the gas-phase ion-pair formation e⁻ + SiClBr3 → SiClBr2⁺ + Br⁻ + e⁻ | ωB97M-V//ωB97X-D3(BJ) (remark: not checked against measurements) | thermodynamic threshold energy at 0 K 8.17 eV
zinc-blende BN, C atom occupying a B lattice site (CB), charge 0, spin 1/2, about C3v symmetry, nucleus: N with 4 B at 1.55 to 1.57 Å, 2.95 Å from the atom with the most spin, mean of 3 alike | DD-PBE0 on HSE06 geometries (remark: this charge is never the stable one) | isotropic part of the nitrogen-14 hyperfine tensor 3.03 MHz | ¹⁴N anisotropic hyperfine constant b (A∥ = a + 2b) 0.15 MHz | C_Q(¹⁴N) 0.08 MHz | local spin population from Voronoi analysis 0.001 electrons
amorphous oxide of In and Zn in the atomic ratio 1:3, In atom (neighbours O at 2.07, 2.11, 2.18 and 2.21 Å; nearest metal Zn at 3.12 Å; 1.87 Å from the defect) with the most spin in its sphere at an O vacancy (charge +1; the missing O was bonded to 1 In and 3 Zn; nearest metals In at 1.9 Å, Zn at 2.2 Å, Zn at 2.5 Å, Zn at 2.5 Å and In at 3.3 Å) | LAK on r2SCAN geometries (remark: a learned potential made the glass; it may ionize in a larger cell; this form is never the stable one in HSE06) | s-like net spin within the atom's PAW radius 0.108 electrons | p-electron spin moment of the atom within its PAW sphere 0.071 electrons | d-projected spin population within the atomic PAW sphere 0.002 electrons
one Pb atom on free-standing graphene with a six-atom hole (one ring) whose 6 rim atoms are replaced by N | r2SCAN+rVV10 (remark: not checked against measurements; the atom falls into the opening, which then holds it; leaving the opening costs more) | trans-sheet penetration energy barrier measured from the as-landed position 0.00 eV
a-SiO₂ with an OH site density of 4.1 sites/nm², reaction FC6H4NH2 → C6H5FN* + H* (by N-H scission, opening one of the surface's Si-O bonds), supercell area of 1.45 nm² | ωB97M-V//r2SCAN+rVV10 (remark: not checked against measurements; one patch of a glass that a learned potential made; the slab has a lower form) | ΔE_rxn (separated reactants → adsorbed products, surface annealed) -0.53 eV
monoclinic HfO₂ (P2₁/c), B atom occupying a Hf lattice site (BHf), charge -1, atom: O with 3 Hf at 2.06 to 2.11 Å, 2.3 Å from the defect | HSE06 ΔSCF on r2SCAN geometries (remark: such values missed their lab check) | O 1s binding energy shift with respect to the corresponding site in the pristine bulk -1.06 eV | O 1s binding energy minus its site-averaged value in the defect-free lattice -0.80 eV
amorphous InGaZnO4 of low density (4.75 g/cm³), O atom (bonded to 1 In and 3 Zn; 3.55 Å from the defect) at interstitial H (charge -1; as H on metal; nearest metals Ga at 1.7 Å, Zn at 1.7 Å, Zn at 3.4 Å, In at 3.6 Å and Zn at 3.6 Å) | LAK on r2SCAN geometries (remark: such values missed their lab check; a learned potential made the glass; usually not the lowest form at this charge; the sign means little, as η is near 1) | ¹⁷O quadrupole coupling constant (C_Q) 2.74 MHz
TiSi₂ (Cmcm), free-standing (001) slab, 0.53 nm thick,, 3-atomic-layer-thick film | r2SCAN meta-GGA (remark: not checked against measurements) | formation energy per atom relative to the parent bulk crystal at 0 K 0.599 eV/atom | excess energy normalized by the nominal surface area at 0 K 1.81 J m⁻²
V₃Si (Pm3̄n), site-exchange disorder, long-range order parameter S = 0.75, with 1 fully ordered and 0 fully disordered | LDA on PBEsol geometries | N(E_F) 1.0 states/(eV atom) | energy per atom relative to the perfect crystal 0.085 eV/atom
Fe (Im3̄m), ferromagnetic state | RPBE | a-axis lattice constant 2.862 Å [experimental value: a = 2.866 Å (α)]
β-Si₃N₄ (0001) facet functionalized with NH₂ at 6.0/nm² and NH at 6.0/nm², N atom (in C10H24MoN3; bonded to 2 C and Mo) of the adsorbed product of the step N-H* + Mo(NtBu)2(NMe2)2 → N-Mo(NtBu)2(NMe2)* + HNMe2, surface coverage 0.67 nm⁻² | r2SCAN ΔSCF on r2SCAN+rVV10 geometries (remark: not checked against measurements; the product may have lower forms) | core-level N 1s binding-energy shift (relative to N bonded to 2 C and Mo in gaseous Mo(NtBu)2(NMe2)2) -0.75 eV | initial-state part of the N 1s shift (relative to N bonded to 2 C and Mo in gaseous Mo(NtBu)2(NMe2)2) 0.06 eV | final-state (screening) part of the N 1s shift (relative to N bonded to 2 C and Mo in gaseous Mo(NtBu)2(NMe2)2) -0.81 eV
bare (0001)-oriented ruthenium surface, Mo atom (in Cl2MoO; bonded to O and 2 Cl, and to 2 Ru of the surface) of the adsorbed product of the step MoO2Cl2 → MoOCl2* + O*, surface coverage 0.99 nm⁻² | RPBE ΔSCF on r2SCAN+rVV10 geometries (remark: its lab check passed, but had no case like this; its calibration, in a metal, may not carry over; the product may have lower forms; less sure for a transition metal in a compound) | Mo 3d5/2 core-level binding energy relative to E_F (calibrated against one experimental peak) 228.89 eV
gas-phase dissociation Co(CO)(NO)(NCMe) → Co(NO)(NCMe) + CO, NCMe: acetonitrile | PBE0-D3(BJ)//ωB97X-D3(BJ) (remark: not checked against measurements) | dissociation energy at 0 K 1.22 eV
one Cd atom on free-standing pristine graphene | rev-vdW-DF2 on r2SCAN+rVV10 geometries (remark: not checked against measurements) | trans-sheet penetration energy barrier measured from the as-landed position 12.65 eV
an isolated pair of neutral Ne and Cs atoms, lowest electronic state found, the interaction energy over the bare nuclei's repulsion | scalar-relativistic r2SCAN (remark: not checked against measurements; the basis may hold a barely bound electron too tightly) | screening function of the repulsive pair potential at 0.35 Å 0.123
Si–O bond cleavage in Si(OH)₂F-OSiH₃ (SiO₂ cluster model) by two HF molecules in aqueous solution, associative reaction path, 1 M etchant as a preformed complex, 3 added explicit waters | r2SCAN-D4/SMD//B3LYP-D4 (remark: this method missed its lab check) | ΔG_RC relative to isolated reactants (T = 25 °C) 12.6 kJ mol⁻¹ | Gibbs activation energy ΔG‡ of TS1 measured from the separate reactants (4 H transfers with formation of the Si-F bond, 25 °C) 37.0 kJ mol⁻¹ | Gibbs free energy of the first intermediate (adduct) relative to the separated reactants at 25 °C 13.9 kJ mol⁻¹ | G(TS2, 2 H transfers) − G(separated reactants) at 25 °C 9.9 kJ mol⁻¹ | Gibbs free energy of the second intermediate (adduct) relative to the separated reactants at 25 °C 13.9 kJ mol⁻¹ | Gibbs free energy change from the isolated reactants to the third transition state (coupled Si-O cleavage and H transfer) at 25 °C 40.0 kJ mol⁻¹